Calculated properties

* amorphous InGaZnO4 of low density (5.24 g/cm³), O atom (bonded to 1 In and 2 Ga; 3.59 Å from the defect) at interstitial H (charge -1; as a hydroxyl; nearest metals Ga at 2.3 Å, Zn at 2.6 Å, Ga at 2.7 Å, Ga at 3.0 Å and In at 3.6 Å): DFT (r2SCAN) (remark: not checked against measurements; a learned potential made the glass; metals trap two of the electrons, and in HSE06 such forms are almost never as stable as charge +1; without the cell's charged background, about 0.2 eV higher per unit of positive charge; with the core hole its sign may differ) initial-state contribution to the O 1s binding energy shift from the average over O atoms in the defect-free film 0.11 eV, change in the atom's initial-state O 1s binding energy on introducing the defect -0.06 eV